Compound, Space group, Functional, Atomic volume [Å³/atom]
LaPdGaSi, "Cmcm, No. 63", MACE-MPA-0 (machine-learned potential), 20.9